Computed values

When fresnoite-type N2H8V3O8 is calculated with r2SCAN+U+rVV10, the VB effective density of states at 300 K is 4.7e+20 cm⁻³, the ΔE to next VB (same spin) is 0.00 eV and the ΔE to VB top of opposite spin is 2.12 eV.

When RbTlMoBr6 (P-31c) is calculated with r2SCAN+U+rVV10, the VB effective density of states at 300 K is 1.1e+21 cm⁻³, the ΔE to next VB (same spin) is 0.00 eV and the ΔE to VB top of opposite spin is 0.67 eV.

We ran r2SCAN+rVV10 on C12H32Br2CuO10 (No. 2) and found that its VB effective density of states at 300 K is 3.7e+20 cm⁻³, its ΔE to next VB (same spin) is 0.45 eV and its ΔE to VB top of opposite spin is 0.39 eV.

We ran r2SCAN on Bi13O20 (I23) and found that its VB effective density of states at 300 K is 4.5e+20 cm⁻³, its ΔE to next VB (same spin) is 0.67 eV and its ΔE to VB top of opposite spin is 0.68 eV.

When Co3Li2F8 (No. 12) is calculated with r2SCAN+U, the VB effective density of states at 300 K is 9.4e+20 cm⁻³, the ΔE to next VB (same spin) is 0.03 eV and the ΔE to VB top of opposite spin is 0.74 eV.

We ran r2SCAN on PuPaMgO6 (No. 163) and found that its VB effective density of states at 300 K is 2e+20 cm⁻³, its ΔE to next VB (same spin) is 0.00 eV and its ΔE to VB top of opposite spin is 0.37 eV.

We ran r2SCAN+U on CrCaF6 (No. 148) and found that its VB effective density of states at 300 K is 1.9e+21 cm⁻³, its ΔE to next VB (same spin) is 0.00 eV and its ΔE to VB top of opposite spin is 1.61 eV.

We ran r2SCAN+U on VWO4 (Pna21) and found that its VB effective density of states at 300 K is 3.3e+19 cm⁻³, its ΔE to next VB (same spin) is 0.05 eV and its ΔE to VB top of opposite spin is 2.78 eV.